{"compound": "Au3Ag2Sn", "space_group": "C2/m", "system": "-1.2% biaxial strain in the (001) plane", "method": "DFT-LDA", "density of states within about 0.2 eV of the Fermi energy [states/eV per atom]": 0.210, "⟨σ∥⟩ (tension positive) [GPa]": -3.147}
{"compound": "Hf2InC MAX phase", "system": "(0001) in-plane biaxial strain of +3%", "method": "GGA-PBE", "density of states within about 0.2 eV of the Fermi energy [states/eV per atom]": 0.256, "⟨σ∥⟩ (tension positive) [GPa]": 8.364}
{"compound": "4H-Ag", "system": "(0001) in-plane biaxial strain of -1.2%", "method": "r²SCAN", "density of states within about 0.2 eV of the Fermi energy [states/eV per atom]": 0.258, "average Fermi velocity [10⁵ m/s]": 14.38}
{"compound": "TaW4N5", "space_group": "P-6m2", "system": "in the unit cell of TaNb4N5", "method": "MS2", "density of states within about 0.2 eV of the Fermi energy [states/eV per atom]": 0.464}
{"compound": "NbWTe4", "space_group": "P-6m2", "system": "ε_[1-100] = +1%, uniaxial", "method": "rev-vdW-DF2", "density of states within about 0.2 eV of the Fermi energy [states/eV per atom]": 0.578, "strain energy per atom [meV atom⁻¹]": 0.715, "uniaxial stress σ (positive in tension) [GPa]": 1.005}
{"compound": "Ta2AsP", "space_group": "Imm2", "system": "ε_[010] = +4.5%, uniaxial", "method": "rev-vdW-DF2", "remark": "doubtful: the average over energy may be far from the value at the Fermi level itself, and can even change the other way", "density of states within about 0.2 eV of the Fermi energy [states/eV per atom]": 0.141}
{"compound": "Tl3RuF6", "space_group": "Fm-3m", "method": "GGA-PBE", "density of states within about 0.2 eV of the Fermi energy [states/eV per atom]": 0.751, "spin polarization around the Fermi energy [%]": -100, "largest atomic spin magnetic moment [Bohr magnetons]": 0.832}
{"compound": "Sc3Ge2Cl", "space_group": "P-3m1", "method": "GGA-PBEsol", "density of states within about 0.2 eV of the Fermi energy [states/eV per atom]": 0.314}